First-principles data

| compound | symmetry | functional | enthalpy of formation [eV per atom] |
|---|---|---|---|
| orthorhombic EuAl₂Se₂S₂ | Cccm | r2SCAN+rVV10 | -1.5 |
| orthorhombic BaCdGeSe₄ | Ama2 | r2SCAN+rVV10 | -1.1 |
| monoclinic ThZrN₂Te | P2₁/m | DFT (r2SCAN) | -1.9 |
| In2CrVO6 | R3 | r2SCAN+U | -2.1 |
| tetragonal LaIrPH | P4/nmm | DFT (r2SCAN) | -1.1 |
| hexagonal YMg₁₄Cu | P-6m2 | DFT (r2SCAN) | 0.0 |
| Tl4YNp3Se8 | R-3m | r2SCAN+rVV10 | -1.4 |
| rhombohedral SrMgPd₄Sb₂ | R-3m | DFT (r2SCAN) | -0.7 |
| tetragonal V₂CrGa | P4/mmm | DFT (r2SCAN) | -0.1 |
| monoclinic PdVTe₄ | Cm | r2SCAN+rVV10 | -0.4 |
| orthorhombic Cr₃Mn₃B₄ | Amm2 | DFT (r2SCAN) | -0.3 |
| tetragonal Cs₂PdF₅ | P4/mmm | DFT (r2SCAN) | -2.4 |
| tetragonal MnNi₂AuN | P4/mmm | DFT (r2SCAN) | -0.3 |
| trigonal SrCaMgF₆ | P-31c | DFT (r2SCAN) | -4.0 |
| monoclinic Fe₂RhAl₄ | P2/m | DFT (r2SCAN) | -0.4 |
| rhombohedral Ga₂Hf₅N₃ | R-3m | DFT (r2SCAN) | -1.3 |
| ScMgSn4 | I4/mcm | DFT (r2SCAN) | -0.2 |
| tetragonal Pd₅AuTe | P4/mmm | DFT (r2SCAN) | -0.2 |
| monoclinic YAlGeO₅ | C2/c | DFT (r2SCAN) | -3.0 |
| tetragonal SrFeRhP₂ | I-4m2 | DFT (r2SCAN) | -0.9 |
| trigonal KSnMoF₆ | P3 | r2SCAN+U | -2.7 |
| cubic HfRu₃B | Pm-3m | DFT (r2SCAN) | -0.5 |
| AuZn3Ga | P21 | DFT (r2SCAN) | -0.1 |
| monoclinic RhTe₂S₆ | C2/m | r2SCAN+rVV10 | -0.1 |
| Cr2FeRh9 | P4/mmm | DFT (r2SCAN) | -0.1 |
| monoclinic KTlZrTe₃ | P2₁/m | r2SCAN+rVV10 | -1.0 |
| tetragonal Sr₂Ni₄Ga₃Ge | P-4m2 | DFT (r2SCAN) | -0.4 |
| monoclinic LaBi₃Cr₄O₁₂ | Pm | r2SCAN+U | -2.2 |
| hexagonal BiSF | P6₃mc | DFT (r2SCAN) | -1.3 |
| tetragonal InAlF₄ | P4/mmm | DFT (r2SCAN) | -3.2 |
| CrPa4O10 | P-1 | DFT (r2SCAN) | -3.6 |
| NaBaScCl6 | P-31c | r2SCAN+rVV10 | -2.6 |